Formula; Space group; Method; Result
Al2Ni6B; Fm-3m; r2SCAN; "orbital-resolved DOS at E_F for Ni 3d (eV⁻¹ per Ni atom) 0.59; orbital-resolved DOS at E_F for Al 3p (eV⁻¹ per Al atom) 0.36; orbital-resolved DOS at E_F for B 2p (eV⁻¹ per B atom) 0.19"
Al3Cu2Ru; P4/mmm; r2SCAN; "d_NN(Ru–Al) 2.54 angstrom; d_NN(Cu–Al) 2.57 angstrom"
Al2Fe9Nb; P4/mmm; r2SCAN; "Bader partial charge averaged over Nb sites 0.87 e; Bader partial charge averaged over Fe sites -0.43 e; Bader partial charge averaged over Al sites 1.48 e"
PdAuTeO6; C2/c; r2SCAN; ΔE_f -0.55 eV per atom